Crystal	System	Method	Remark	Relative energy (polar Pca2_1 film = 0) [meV per formula unit]
polar o-ZrO2 with 6.25% of the cations replaced by Ti	in-plane lattice fixed to the polar phase's (001) plane at -3% biaxial strain, most stable orientation of this phase, one Zr30Ti2O64 special quasirandom structure	HSE06 on r2SCAN+rVV10 geometries	not checked against measurements	-55.5
antipolar orthorhombic (Pbca) Hf0.5Zr0.5O2 with Sc on 6.25% of the cation sites and compensating vacancies on 1.56% of the O sites	clamped to the polar phase's (111) plane at +3% biaxial strain, in its own lowest orientation, one quasi-random Hf15Zr15Sc2O63 cell	DFT-LDA	not checked against measurements	-1.9
ZrO2 in the tetragonal P42/nmc structure with Y replacing 6.25% of the cations, charge-balanced by vacancies on 1.56% of the O sites	in-plane lattice fixed to the polar phase's (001) plane at 0% biaxial strain, most stable orientation of this phase, one Zr30Y2O63 special quasirandom structure	DFT-LDA	the same calculation in r2SCAN+rVV10 missed its lab check	-4.6
monoclinic P21/c ZrO2 with 3.12% cation-site Ba doping and 1.56% of O sites vacant for charge compensation	in-plane lattice fixed to the polar phase's (001) plane at +2% biaxial strain, most stable orientation of this phase, one Zr31BaO63 special quasirandom structure	r2SCAN meta-GGA	not checked against measurements	-59.2
centrosymmetric orthorhombic (Pbcn) HfO2 with Si dopants on 6.25% of the metal sites	in-plane lattice fixed to the polar phase's (001) plane at -2% biaxial strain, most stable orientation of this phase, one Hf30Si2O64 special quasirandom structure	DFT (PBEsol)	not checked against measurements	-6.6
polar orthorhombic (Pca21) ZrO2 with Sr on 3.12% of the cation sites and compensating vacancies on 1.56% of the O sites	in-plane lattice fixed to the polar phase's (001) plane at +2% biaxial strain, most stable orientation of this phase, one Zr31SrO63 special quasirandom structure	DFT (PBEsol)	not checked against measurements	-13.4
HfO2 in the tetragonal P42/nmc structure with Ca replacing 3.12% of the cations, charge-balanced by vacancies on 1.56% of the O sites	in-plane lattice fixed to the polar phase's (111) plane at -1% biaxial strain, most stable orientation of this phase, one Hf31CaO63 special quasirandom structure	DFT-LDA	the same calculation in r2SCAN+rVV10 missed its lab check; the tetragonal cell is distorted, and is tetragonal only on average	36.4
Al-doped antipolar orthorhombic Pbca HfO2 with 6.25% Al on the cation sites and 1.56% charge-compensating O vacancies on the O sites	in-plane lattice fixed to the polar phase's (001) plane at -1% biaxial strain, most stable orientation of this phase, one Hf30Al2O63 special quasirandom structure	DFT (PBEsol)	not checked against measurements	-6.7
antipolar orthorhombic (Pbca) Hf0.5Zr0.5O2	clamped to the polar phase's (111) plane at +3% biaxial strain, in its own lowest orientation, one quasi-random Hf16Zr16O64 cell	DFT-LDA	not checked against measurements	-1.3
Mg-doped antipolar orthorhombic Pbca Hf0.5Zr0.5O2 with 3.12% Mg on the cation sites and 1.56% charge-compensating O vacancies on the O sites	in-plane lattice fixed to the polar phase's (111) plane at +1% biaxial strain, most stable orientation of this phase, one Zr16Hf15MgO63 special quasirandom structure	r2SCAN meta-GGA	not checked against measurements	-3.4
Sr-doped antipolar orthorhombic Pbca HfO2 with 3.12% Sr on the cation sites and 1.56% charge-compensating O vacancies on the O sites	in-plane lattice fixed to the polar phase's (001) plane at +1% biaxial strain, most stable orientation of this phase, one Hf31SrO63 special quasirandom structure	r2SCAN meta-GGA	not checked against measurements	-20.6
polar orthorhombic (Pca21) HfO2 with Mg on 3.12% of the cation sites and compensating vacancies on 1.56% of the O sites	in-plane lattice fixed to the polar phase's (111) plane at -3% biaxial strain, most stable orientation of this phase, one Hf31MgO63 special quasirandom structure	DFT-LDA	not checked against measurements	0.0